{"compound": "cubic RuSi", "space_group": "Pm-3m", "system": "under uniaxial tension along [221], all other stress components relaxed", "method": "r2SCAN", "Young's modulus E in the linear elastic regime [GPa]": 221}
{"compound": "cubic RhAl", "space_group": "Pm-3m", "system": "under uniaxial tension along [110], all other stress components relaxed", "method": "r2SCAN", "Young's modulus E in the linear elastic regime [GPa]": 305}
{"compound": "hexagonal ZnO", "space_group": "P6₃mc", "system": "hexagonal wurtzite, tensile loading parallel to [10-11], cell otherwise free to deform", "method": "r2SCAN", "Young's modulus E in the linear elastic regime [GPa]": 110}